monoclinic ZrTiSn₂S₈ in #12
functional: GW (G0W0 from PBE)
calculated E_g^dir: 0.799 eV

Sc2Ge2Se5 in P-3m1
functional: HSE06
calculated E_g^dir: 1.191 eV

gallium telluride (GaTe), isolated sheet
functional: PBEsol
calculated E_g^dir: 1.947 eV

K4SnS4 in P-43m, +0.75% biaxial strain in the (001) plane
functional: PBE0@PBE
calculated E_g^dir: 3.576 eV